Simulation summary

DFT-PBEsol gives ScIn3O6 in R3 an elastic constant C33 of 220.4 GPa, an elastic constant C44 of 65.40 GPa, a Poisson's ratio (Hill average) of 0.328, a longitudinal speed of sound in a polycrystal of 6.338 km/s, a transverse speed of sound in a polycrystal of 3.205 km/s and an elastic Debye temperature of 461.6 K. DFT-HSE06 predicts that IrNi₂MgB in P4/mmm has an elastic constant C33 of 507.8 GPa, an elastic constant C44 of 79.93 GPa, a Poisson's ratio (Hill average) of 0.290, a longitudinal speed of sound in a polycrystal of 5.692 km/s, a transverse speed of sound in a polycrystal of 3.093 km/s and an elastic Debye temperature of 448.8 K. DFT-PBEsol predicts that CuHf2As3 in P-4m2 has an elastic constant C33 of 211.6 GPa, an elastic constant C44 of 33.66 GPa, a Poisson's ratio (Hill average) of 0.312, a longitudinal speed of sound in a polycrystal of 4.456 km/s, a transverse speed of sound in a polycrystal of 2.330 km/s and an elastic Debye temperature of 298.7 K. SG4 gives Rb₂PoBr₆ in I4/m an elastic constant C33 of 12.78 GPa, an elastic constant C44 of 2.76 GPa, a Poisson's ratio (Hill average) of 0.306, a longitudinal speed of sound in a polycrystal of 1.648 km/s, a transverse speed of sound in a polycrystal of 0.871 km/s and an elastic Debye temperature of 87.13 K. DFT-PBEsol predicts that NaScGeO4 in I-4 has an elastic constant C33 of 60.54 GPa, an elastic constant C44 of 22.95 GPa, a Poisson's ratio (Hill average) of 0.315, a longitudinal speed of sound in a polycrystal of 4.559 km/s, a transverse speed of sound in a polycrystal of 2.372 km/s and an elastic Debye temperature of 312.4 K. DFT-HSE06 predicts that Ta2BP in P63/mmc has an elastic constant C33 of 466.4 GPa, an elastic constant C44 of 237.3 GPa, a Poisson's ratio (Hill average) of 0.213, a longitudinal speed of sound in a polycrystal of 6.219 km/s, a transverse speed of sound in a polycrystal of 3.756 km/s and an elastic Debye temperature of 514.6 K. DFT-PBEsol predicts that CsLiPtF₆ in P312 has an elastic constant C33 of 46.81 GPa, an elastic constant C44 of 11.43 GPa, a Poisson's ratio (Hill average) of 0.318, a longitudinal speed of sound in a polycrystal of 2.867 km/s, a transverse speed of sound in a polycrystal of 1.481 km/s and an elastic Debye temperature of 189.0 K. optB88-vdW gives ordered HfS₀.₅Se₀.₅Te in P3m1 an elastic constant C33 of 36.09 GPa, an elastic constant C44 of 9.65 GPa and a Poisson's ratio (Hill average) of 0.242. DFT-PBEsol gives WPtRh in P4/nmm an elastic constant C33 of 447.6 GPa, an elastic constant C44 of 117.7 GPa, a Poisson's ratio (Hill average) of 0.320, a longitudinal speed of sound in a polycrystal of 4.990 km/s, a transverse speed of sound in a polycrystal of 2.567 km/s and an elastic Debye temperature of 348.9 K. DFT-r2SCAN predicts that Ti₃AuZn₂ in P4mm has an elastic constant C33 of 143.3 GPa, an elastic constant C44 of 96.71 GPa and a Poisson's ratio (Hill average) of 0.342. DFT (LDA) predicts that KInO₂ in P6₃/mmc has an elastic constant C33 of 184.3 GPa, an elastic constant C44 of 47.39 GPa, a Poisson's ratio (Hill average) of 0.275, a longitudinal speed of sound in a polycrystal of 5.775 km/s, a transverse speed of sound in a polycrystal of 3.218 km/s and an elastic Debye temperature of 443.4 K. DFT-PBEsol gives Mg₂Y₂CuAu₃ in I4mm an elastic constant C33 of 126.0 GPa, an elastic constant C44 of 35.94 GPa, a Poisson's ratio (Hill average) of 0.331, a longitudinal speed of sound in a polycrystal of 3.691 km/s, a transverse speed of sound in a polycrystal of 1.853 km/s and an elastic Debye temperature of 230.1 K. DFT-PBEsol predicts that PdNiSn₄ in R3̄m has an elastic constant C33 of 129.7 GPa, an elastic constant C44 of 32.51 GPa, a Poisson's ratio (Hill average) of 0.361, a longitudinal speed of sound in a polycrystal of 3.971 km/s, a transverse speed of sound in a polycrystal of 1.852 km/s and an elastic Debye temperature of 224.8 K. DFT-PBEsol gives BaCdO₂ in R3̄m an elastic constant C33 of 149.2 GPa, an elastic constant C44 of 33.57 GPa, a Poisson's ratio (Hill average) of 0.421 and a longitudinal speed of sound in a polycrystal of 4.148 km/s. DFT-PBEsol gives InGe₂NbO₈ in I4̄m2 an elastic constant C33 of 431.0 GPa, an elastic constant C44 of 71.22 GPa, a Poisson's ratio (Hill average) of 0.332, a longitudinal speed of sound in a polycrystal of 7.273 km/s, a transverse speed of sound in a polycrystal of 3.647 km/s and an elastic Debye temperature of 540.5 K. DFT-PBEsol gives NbVPd₂ in P4/mmm an elastic constant C33 of 361.6 GPa, an elastic constant C44 of 129.6 GPa and a Poisson's ratio (Hill average) of 0.307. HSE06+D3(BJ) predicts that Ti₃S₅Se in R3 has an elastic constant C33 of 64.49 GPa, an elastic constant C44 of 23.67 GPa and a Poisson's ratio (Hill average) of 0.185. DFT-PBEsol gives BaPdAlSi₂ in I4mm an elastic constant C33 of 135.2 GPa, an elastic constant C44 of 54.81 GPa, a Drude plasma energy (mean over directions) of 4.464 eV, a Drude plasma energy (in the basal plane) of 4.428 eV, a Drude plasma energy (along c) of 4.535 eV and a resistivity times mean free path, ρλ (mean over directions) of 18.25 10⁻¹⁶ Ω m². HSEsol gives Co₃GaAl₂ in P4/mmm an elastic constant C33 of 383.3 GPa, an elastic constant C44 of 159.2 GPa, a Poisson's ratio (Hill average) of 0.229, a longitudinal speed of sound in a polycrystal of 7.357 km/s, a transverse speed of sound in a polycrystal of 4.361 km/s and an elastic Debye temperature of 647.8 K. DFT-PBEsol predicts that CoIrGe₂Si₂ in R3̄m has an elastic constant C33 of 221.6 GPa, an elastic constant C44 of 51.41 GPa, a Drude plasma energy (mean over directions) of 5.017 eV, a Drude plasma energy (in the basal plane) of 5.499 eV, a Drude plasma energy (along c) of 3.876 eV and a resistivity times mean free path, ρλ (mean over directions) of 12.56 10⁻¹⁶ Ω m². DFT-PBEsol predicts that Mg₃LaAl₈ in P3m1 has an elastic constant C33 of 123.8 GPa, an elastic constant C44 of 33.55 GPa, a Poisson's ratio (Hill average) of 0.279, a longitudinal speed of sound in a polycrystal of 6.029 km/s, a transverse speed of sound in a polycrystal of 3.337 km/s and an elastic Debye temperature of 411.6 K. DFT-PBEsol gives V4SnO2Se in P-6m2 an elastic constant C33 of 297.4 GPa, an elastic constant C44 of 63.41 GPa, a Poisson's ratio (Hill average) of 0.368, a longitudinal speed of sound in a polycrystal of 5.670 km/s, a transverse speed of sound in a polycrystal of 2.591 km/s and an elastic Debye temperature of 372.3 K. DFT-HSE06 predicts that LaLuP2 in P4/mmm has an elastic constant C33 of 191.6 GPa, an elastic constant C44 of 46.26 GPa, a Poisson's ratio (Hill average) of 0.217, a longitudinal speed of sound in a polycrystal of 5.020 km/s, a transverse speed of sound in a polycrystal of 3.019 km/s and an elastic Debye temperature of 341.4 K. DFT-PBEsol gives Ni₃Al₂Sn in P3̄m1 an elastic constant C33 of 220.1 GPa, an elastic constant C44 of 46.07 GPa, a Poisson's ratio (Hill average) of 0.361, a longitudinal speed of sound in a polycrystal of 5.508 km/s, a transverse speed of sound in a polycrystal of 2.572 km/s and an elastic Debye temperature of 367.6 K.